DFT results

## Cd6S4TeSe [No. 5]
GGA-PBEsol results
remark: doubtful: the cell and its end members may not have kept one structure
Cd3S2Se–Cd3S2Te mixing energy (C2/c endmembers as reference): 2.621 meV atom⁻¹